Computed values

Within r2SCAN, Ag2 C2 O6 Zn1 (No. 147) is found to have a calculated electronic band gap of 2.06 eV.
lead mercury zinc telluride (PbHg2ZnTe4) (No. 160) was studied in r2SCAN, where its volume per atom equals 36.3 Å³/atom.